[PBEsol] Ni3Pt3Fe2 (No. 99), under biaxial strain of +0.75% in the (001) plane: average DOS within approximately ±0.2 eV of the Fermi level = 0.929 states/eV per atom, spin polarisation of the electronic states near the Fermi level = -54.79 %, max. atomic spin moment m_s = 3.039 Bohr magnetons, E(ε) − E(0) = 1.219 meV atom⁻¹, avg. in-plane stress (+ = tension) = 2.089 GPa
[PBEsol] Bi2RuAlO6 (R-3): average DOS within approximately ±0.2 eV of the Fermi level = 0.440 states/eV per atom, spin polarisation of the electronic states near the Fermi level = -86.27 %, max. atomic spin moment m_s = 0.718 Bohr magnetons
[PBEsol] Bi2La (No. 65): average DOS within approximately ±0.2 eV of the Fermi level = 0.529 states/eV per atom
[LDA] MoW2Nb2 (No. 12): average DOS within approximately ±0.2 eV of the Fermi level = 0.509 states/eV per atom
[PBE] Sc2GaBi3 (P-6m2), on the lattice of Sc2AlBi3: average DOS within approximately ±0.2 eV of the Fermi level = 0.675 states/eV per atom
[PBE] LaTiNSe2 (I212121) (remark: doubtful): average DOS within approximately ±0.2 eV of the Fermi level = 0.213 states/eV per atom
[WC] Pd2CaGe2 (No. 139), under 8 GPa pressure: average DOS within approximately ±0.2 eV of the Fermi level = 0.526 states/eV per atom
[LDA] 3R-TaS2 (R3m): average DOS within approximately ±0.2 eV of the Fermi level = 0.742 states/eV per atom, mean Fermi speed = 2.784 10⁵ m/s, G_Hill = 39.34 GPa, Hill-averaged Young's modulus = 98.55 GPa, elastic stiffness c11 = 217.9 GPa, elastic stiffness c12 = 72.08 GPa
[r2SCAN] C15 V2Ta: average DOS within approximately ±0.2 eV of the Fermi level = 1.569 states/eV per atom
[rSCAN] InBAsSb (No. 160): average DOS within approximately ±0.2 eV of the Fermi level = 0.327 states/eV per atom, mean Fermi speed = 9.238 10⁵ m/s
[LDA] Nb3Hf2 (No. 69), under biaxial strain of +0.75% in the (100) plane: average DOS within approximately ±0.2 eV of the Fermi level = 1.592 states/eV per atom
[PBEsol] BiRuO3 (R3c), at 5 GPa: average DOS within approximately ±0.2 eV of the Fermi level = 0.575 states/eV per atom, G_Hill = 68.29 GPa, Hill-averaged Young's modulus = 185.5 GPa, elastic stiffness c11 = 334.6 GPa, elastic stiffness c12 = 238.8 GPa, elastic stiffness c13 = 146.6 GPa